| Formula | Symmetry | Method | Remark | CBM effective mass [m_0] |
|---|---|---|---|---|
| MgBeZn2Se4 | I-42m | DFT (PBEsol) | - | 0.15 |
| K2HgSnSe4 | I-42m | DFT-LDA | doubtful | 0.34 |